First-principles data

## FeGaN2 (space group Pna21)
r²SCAN results
enthalpy of formation: -0.3 eV per atom

## MgWC2 (space group R-3m, #166), (01-15) slab
r²SCAN results
vacuum work function: 3.4 eV

## phosphorus pentoxide (space group P41212, #92), (100) slab
r²SCAN results
ionisation energy: 9.8 eV

## Rh2O3 (space group Pbca)
Boltzmann equation in r2SCAN results
off-diagonal share of the lattice thermal conductivity at 300 K from r2SCAN Boltzmann transport: 1.34 %
max/min LTC anisotropy at 300 K (DFT-r2SCAN + BTE): 1.57
smallest principal value of the lattice thermal conductivity tensor at 300 K from the Boltzmann transport equation with r²SCAN: 31.75 W/(m·K)
mean fractional phonon linewidth at T = 300 K from r²SCAN Boltzmann transport calculations: 0.40 %
lattice thermal conductivity (κ_xx + κ_yy + κ_zz)/3 at 300 K (r2SCAN, BTE): 41.17 W/(m·K)
r²SCAN κ_l,avg at T = 300 K and grain size d = 20 nm: 7.4 W/(m·K)

## CdZnSb3As (space group P41, #76), (104) slab
r²SCAN results
remark: may be polar
E_surf: 0.4 J m-2

## rhombohedral tungsten disulfide, temperature: 300
Boltzmann equation in r2SCAN+rVV10 results
mean phonon thermal conductivity κ_ph at 300 K calculated using r2SCAN with van der Waals corrections: 132.8 W/(m·K)
smallest principal value of the lattice thermal conductivity tensor at 300 K from the Boltzmann transport equation with r²SCAN: 2.67 W/(m·K)
max/min LTC anisotropy at 300 K (DFT-r2SCAN + BTE): 74.13
mean fractional phonon linewidth at T = 300 K from r²SCAN Boltzmann transport calculations: 0.14 %
off-diagonal share of the lattice thermal conductivity at 300 K from r2SCAN Boltzmann transport: 0.02 %
measured: WS2 (P63/mmc): thermal conductivity 53 W/(m K) (bilayer)

## Bi2SnS4 (space group R-3m, #166)
r²SCAN results
computed band gap: 0.9 eV
measured: Bi2SnS4 (hexagonal): band gap 0.54 eV

## Nd14Cu2P6S7 (space group Pmmm)
r²SCAN results
remark: 4f moments left out
total magnetic moment per atom: 0.0 μB per atom